Calculated properties

Within r2SCAN, KNaIrF6 (space group P312) is found to have an absolute local spin moment on Ir including SOC of 0.07 μB and a total spin magnetization with SOC of 0.15 μB per formula unit.
Within r2SCAN+rVV10, PuInBr5 (space group P-1) is found to have an absolute local spin moment on In including SOC of 0.24 μB and an absolute local spin moment on Pu including SOC of 4.66 μB.
RuBi2O5 (space group P2_1/c) was studied in r2SCAN, where its absolute local spin moment on Ru including SOC equals 1.03 μB.
IrAg3Cl6F2 (space group C2/m) was studied in r2SCAN, where its absolute local spin moment on Ir including SOC equals 0.26 μB.